First-principles data

r2SCAN ΔSCF predicts that the Te–C complex (Te(As)–C(As)) in cubic GaAs (charge 0, atom: Te with 4 Ga at 2.67 to 2.76 Å, part of the defect) (remark: such values missed their lab check, which had only other elements; one k-point can split like atoms by about 0.3 eV) has a core-level Te 3d binding-energy shift (relative to Te on As's site at charge +1) of -0.31 eV, an initial-state part of the Te 3d shift (relative to Te on As's site at charge +1) of -0.31 eV and a final-state (screening) part of the Te 3d shift (relative to Te on As's site at charge +1) of 0.00 eV. PBEsol ΔSCF on r2SCAN geometries predicts that the vacancy–Br complex (V(Cd)–Br(Te)) in zinc blende CdTe (charge -1, atom: Te with 3 Cd at 2.77 to 2.79 Å, 2.5 Å from the defect) (remark: such values missed their lab check, which had only other elements) has a core-level Te 3d binding-energy shift (relative to the perfect crystal) of -0.66 eV.